half-Heusler IrNbGe by r2SCAN → formation energy -0.7 eV per atom
ZnV₂Zr₃ (space group P4/mmm, tetragonal) by r²SCAN+D3(BJ)-ATM (remark: not the ground state; doubtful) → formation energy 0.1 eV per atom
ordered Pd₄Sn₀.₅Ge₀.₅ (space group C2/m, monoclinic) by WC → formation energy -0.2 eV per atom
InSrP (space group P3m1, trigonal) by PBEsol+D3(BJ) → formation energy -0.7 eV per atom
SnSrF₆ (space group P312, trigonal) by MS2 (remark: doubtful: it includes the strain energy of another functional's geometry) → formation energy -3.0 eV per atom
CuAgF₆ (space group R3̄, rhombohedral) by HSE06 → formation energy -1.2 eV per atom
NbTiSi₄ (space group P1̄, triclinic) by HSE06 → formation energy -0.5 eV per atom
VMo₂HfC₄ (space group I4/mmm, tetragonal) by TM (remark: doubtful: it includes the strain energy of another functional's geometry) → formation energy -0.3 eV per atom